First-principles data

According to r2SCAN+rVV10, a W0.25Mo0.75Se2/MoTe2 van der Waals heterostructure has an adhesion energy of 17.20 meV/Å^2, a vdW gap width of 3.72 Å and an interface dipole of 0.036 eV.